Calculated properties

Formula & Symmetry & System & Method & Result \\
\hline
NbGeAs & P4/nmm & - & r2SCAN+rVV10 & ħω_p (largest principal component) 2.58 eV; ħω_p,max − ħω_p,min 0.03 eV \\
MgAg2I4 & I-42m & - & r2SCAN+rVV10 & minimum optical phonon frequency at q = 0 32 1/cm; highest zone-centre phonon wavenumber with the longitudinal-optical (LO) correction 274 1/cm; mean wavenumber of the polar vibrational modes 68 1/cm \\
VScN2 & P6_3/mmc & - & DFT-HSE06 & calculated min. direct gap 0.58 eV \\
Ru3Sc3SiAs2 & P-62m & - & DFT-r2SCAN & mass per unit volume 7.18 g/cc; formation energy with respect to competing phases -98 meV atom⁻¹; cohesive energy per atom 5.74 eV/atom; D(E_F) 0.26 per eV per atom \\
Ni2LaP2 & I4/mmm & - & DFT-r2SCAN & formation energy from the elements -1.05 eV/atom \\
CuBe3BS5 & C2221 & temperature: 300 & DFT-r2SCAN & lattice thermal conductivity along the most conductive direction at room temperature (BTE, r2SCAN) 21.12 W/mK; isotope-pure κ_ph at room temperature, averaged over directions (BTE, r2SCAN) 19.67 W/mK; r2SCAN BTE 4ph share of heat-carrying phonon scattering at room temperature 5 %; Λ_50 at room temperature (phonon BTE, r2SCAN) 238.6 nm \\
ZnCd2Te3 & Cc & - & r2SCAN+rVV10 & calculated E_g 1.34 eV \\
OsZr11Sb4 & I422 & - & a learned potential, quasi-harmonic to first order, on a structure that the potential relaxed and DFT didn't & thermal expansion coefficient along the c axis at room temperature from a machine-learned potential 10.4 10⁻⁶/K \\
silicon sesquioxide & R-3c & - & DFT-r2SCAN & m_h* along the heaviest direction 0.96 mₑ; energy separation to the next band at the valence band maximum 2.59 eV; smallest vertical gap to the next band up among states near the conduction band edge 0.00 eV; minimum energy spacing between the highest and second-highest valence bands near the band edge 2.44 eV; splitting between the spin-up and spin-down conduction band minima 0.00 eV; splitting between the spin-up and spin-down valence band maxima 0.00 eV \\
Li2AuIn & F-43m & - & DFT-r2SCAN & formation energy from the elements -0.52 eV/atom \\
MgRb2Te2 & Ibam & - & r2SCAN+rVV10 & volume per atom 40.2 Å³/atom \\
TaUFrO6 & P4_1 & - & DFT-r2SCAN & bulk modulus 83 GPa \\